Calculated properties

HfVS4 in C2/m, monoclinic, alternating spin-up and spin-down (010) planes / GGA-PBE / net moment: 0.0 μB/atom
TaWSe4, 2D sheet, +2% in-plane uniaxial strain perpendicular to the shortest lattice vector, other dimensions fixed / GGA-PBE / work function: 5.3 eV